Formula  Space group  Case  Method  Remark  Result
gas-phase dissociative ionization e⁻ + MnCp2 → MnCp⁺ + Cp + 2 e⁻  -  -  CCSD(T)//ωB97X-D3(BJ)  not checked against measurements; some of this molecule's thresholds have a large triples correction; a ground state's spin is unsure  0 K thermochemical threshold energy 9.85 eV
amorphous InGaZnO4  -  reaction Zn-O + CH3OH → Zn-OCH3 + H-O of one molecule with one Zn-O bond, at one 1.95 Å bond picked as typical, with the attacked Zn bonded to 4 O, and the leaving O to 2 Zn and 2 In at angles of 93°, 93° and 127° to the bond  r2SCAN+rVV10  a learned potential made the glass  calculated Eg(Γ) before the molecule arrives 1.43 eV
Zn at the Σ11 (113)[1-10] symmetric tilt grain boundary in fcc Al  -  solute concentration per unit boundary area: 1.08 nm⁻²  RPBE  the same calculation in r2SCAN missed its lab check  E_seg at the most stable site (reference: most stable site in bulk Al, negative = bound) -0.06 eV
K_ad on free-standing monolayer PdSe2 (pentagonal)  -  -  r2SCAN+rVV10  not checked against measurements  E_form (neutral, bcc K reference) -1.22 eV
tetragonal strontium titanium trioxide  No. 140  Co incorporated on the Ti sublattice (CoTi), spin-polarized, total moment 2 μB at charge state +1 and 1 μB at charge state 0  HSE06  the same atoms are lower as another defect; the spin is unsure; depends on the cell's size; may include a distortion of the host itself; such values missed their lab check  relaxation energy in charge state +1, from the equilibrium geometry of charge state 0 0.80 eV; HR factor, q = +1, starting at the q = 0 geometry 18; effective vibrational energy ħΩ of the charge +1 state along the +1/0 configuration coordinate 34 meV; relaxation energy in charge state 0, from the equilibrium geometry of charge state +1 0.90 eV; HR factor, q = 0, starting at the q = +1 geometry 22; effective vibrational energy ħΩ of the charge 0 state along the +1/0 configuration coordinate 31 meV
Hf(N(CH3)2)2(Cp)* → Hf(N(CH3)2)2* + (Cp)* on the Hf/N-terminated HfN(100) surface  -  -  harmonic transition-state theory on RPBE//rev-vdW-DF2  the barrier may be too low, as DFT didn't follow the whole path; a much lower path may exist; DFT didn't follow the whole path  log10 kf(200 °C) in s⁻¹ -1.8; log10 kf(300 °C) in s⁻¹ 0.8; log10 kf(400 °C) in s⁻¹ 2.7; log10 of the reverse rate coefficient in s⁻¹ per surface site at 300 °C, for unit coverages of the reacting species 0.4
diamond (110) face with all other surface sites capped by H atoms  -  reaction SiH3* → SiH3(g) (desorption of a radical) at a surface C atom, H on an adjacent C, 1.07 nm² surface cell  RPBE//r2SCAN+rVV10  not checked against measurements  E_des 1.96 eV
interstitial hydrogen just below the ruthenium (10-10) surface  -  H coverage of 1.4 atoms/nm², most favorable site 2.15 to 4.3 Å beneath the surface  BEEF-vdW on rescaled rev-vdW-DF2 geometries  -  energy change per hydrogen atom absorbed from H2 gas (negative if energy is released) 0.52 eV
the reaction MoH2(cyclo[CCHCHCHCH])(Cp)* → MoH2(Cp)* + cyclo[CCHCHCHCH]* on Mo/Si-terminated tetragonal MoSi2(110)  -  -  rev-vdW-DF2  this method puts whole depositions too far uphill; an adsorbate's ring lies on the surface, and has nearly left its metal  ΔrE for separately adsorbed species 0.48 eV
HfSiO4  I41/amd  Ni on Hf's site, net spin 2 μB at charge 0 and 3 μB at charge -1  HISS  this method missed its lab check  (0/1−) charge transition level above the VBM 1.99 eV; (0/1−) charge transition level below the CBM 6.21 eV
amorphous In-Ga-Zn oxide (In:Ga:Zn = 2:3:1)  -  O atom (bonded to 1 In and 2 Ga; 2.87 Å from the defect) at an O vacancy holding two H (charge +2; as one H on metal and a hydroxyl; the missing O was bonded to 1 In, 2 Ga and 1 Zn; nearest metals Ga at 1.8 Å, Ga at 2.3 Å, In at 2.4 Å, Zn at 2.8 Å and Ga at 3.4 Å)  LAK on r2SCAN geometries  such values missed their lab check; a learned potential made the glass  ¹⁷O QCC (C_Q) 5.61 MHz
reaction cod* → cyclo[CH2CH2CHCHCH2CHCHCH]* + H* on Al/Cu-terminated η2-CuAl(001) (axes b < c < a)  -  cod: 1,5-cyclooctadiene  harmonic transition-state theory on r2SCAN+rVV10//rev-vdW-DF2  the same calculation in rev-vdW-DF2 missed its lab check on barriers  log10 kf(200 °C) in s⁻¹ 3.6; log10 kf(300 °C) in s⁻¹ 5.1; log10 kf(400 °C) in s⁻¹ 6.2; log10 of the reverse rate coefficient in s⁻¹ per surface site at 300 °C, for unit coverages of the reacting species 7.0; reactive sticking coefficient at 300 °C (log10) -1.2
bare Mo(110) surface  -  band of the symmetric Mo-Si stretch of SiH bonded to three Mo (one mode per cell) at the reacting site after the step SiH3(NiPr2) → SiH3* + NiPr2*, lateral cell size 1.1 nm²  r2SCAN+rVV10  not checked against measurements; the product may have lower forms  surface-normal component of the infrared intensity per cell 0.9 km/mol
a regular O atom near the interface of SiO2 on Si(110)  -  1.0 Å into the amorphous SiO2 from interface 2, total charge +1, reaction: H in a bond of the channel → H on the interface's O  r²SCAN  one path at one site in one model; only H's modes are counted; not checked against measurements  ZPE correction to the forward barrier (H) -0.073 eV; change in forward barrier height due to zero-point energy, deuterated -0.051 eV; zero-point vibrational energy correction to the reverse activation barrier, ordinary hydrogen (¹H) -0.157 eV; zero-point correction to the reverse barrier with deuterium -0.111 eV; ZPE correction to ΔE_rxn with ordinary hydrogen (protium) 0.084 eV; zero-point energy contribution to ΔE of reaction, with deuterium 0.059 eV
rutile (titanium(IV) oxide)  -  Ag incorporated on the Ti sublattice (AgTi), charge -2, spin 1/2, about C2h symmetry, nucleus: Ti with 6 O at 1.85 to 2.00 Å, 3.58 Å from the atom with the most spin, mean of 4 alike  HSE06  hardly checked against measurements for such a metal  isotropic part of the ⁴⁷Ti hyperfine tensor 0.27 MHz; axial component of the ⁴⁷Ti hyperfine tensor, (A∥ − a_iso)/2 -0.22 MHz
V_N–F pair near the Si3N4/GaN heterointerface on the polar faces  -  1.4 Å into amorphous Si3N4 from interface 2 (N face, (000-1), of GaN)  HSE06  one site in one model; not checked against measurements  energy released on binding a free F atom, with the defect in charge state 0 both before and after 5.82 eV; binding energy (BE) relative to gas-phase atomic F (EF − E_VBM = 0 in GaN, positive means bound) 6.17 eV; Eb vs. free F atom (EF = Ev + Eg/2 in GaN, > 0 if bound) 4.57 eV; energy cost of removing the bound F as a free atom with EF at the conduction band edge of GaN 4.82 eV